{"formula": "SnHgAg2Te4", "sg": "I-42m", "xc": "DFT-PBEsol", "average volume per atom [Å³ per atom]": 32.9}
{"formula": "Cu2Ag3Zr3", "sg": "P-62m", "xc": "DFT-r2SCAN", "average volume per atom [Å³ per atom]": 18.2}
{"formula": "BaAsO3", "sg": "Fm-3m", "xc": "SevenNet-l3i5 (machine-learned potential)", "lowest zone-center optical phonon frequency (negative if imaginary) [cm⁻¹]": -223.0}
{"formula": "In3AlAs4", "sg": "P3m1", "case": "+1.5% biaxial strain in the (0001) plane, other dimensions held", "xc": "r2SCAN+D3(BJ)-ATM", "ΔE vs. the undeformed cell [meV per atom]": 5.568, "mean in-plane stress σ∥ (positive = tensile) [GPa]": 2.153}
{"formula": "CoRuPd4Al6", "sg": "I4/mmm", "xc": "BEEF-vdW", "D(E) averaged from about 0.4 eV below to about 0.4 eV above EF [states/eV per atom]": 0.339, "highest zone-center phonon frequency of the computed cell [cm⁻¹]": 350.4}
{"formula": "La4N2S2Se", "sg": "C2/m", "xc": "PET-OMat-S (machine-learned potential)", "ΔEf [eV atom⁻¹]": -1.93}
{"formula": "NaO", "sg": "P-62m", "xc": "HSE12", "calculated direct gap Eg,dir [eV]": 4.998}
{"formula": "AlPdMg4", "sg": "I422", "xc": "PET-OMat-S (machine-learned potential)", "VRH shear modulus G [GPa]": 18.28, "VRH-averaged elastic modulus E [GPa]": 49.53, "stiffness matrix element C11 [GPa]": 66.64, "stiffness matrix element C12 [GPa]": 59.47, "stiffness matrix element C13 [GPa]": 38.50, "stiffness matrix element C33 [GPa]": 107.1}
{"formula": "Zr3C2", "sg": "C2/m", "case": "lattice parameters set to Ti3C2 values", "xc": "SCAN", "D(E) averaged from about 0.2 eV below to about 0.2 eV above EF [states/eV per atom]": 0.402}
{"formula": "In5N4As", "sg": "Imm2", "xc": "PET-OMat-S (machine-learned potential)", "lowest zone-center optical phonon frequency (negative if imaginary) [cm⁻¹]": 57.67}
{"formula": "BaSb", "sg": "P-6m2", "xc": "DFT-PBEsol", "ΔEf [eV atom⁻¹]": -0.98}
{"formula": "SnPbGe3Si3", "sg": "Pm", "case": "+2% biaxial strain in the (001) plane", "xc": "PET-OMAD-S (machine-learned potential)", "ΔE vs. the undeformed cell [meV per atom]": 6.977, "mean in-plane stress σ∥ (positive = tensile) [GPa]": 2.230}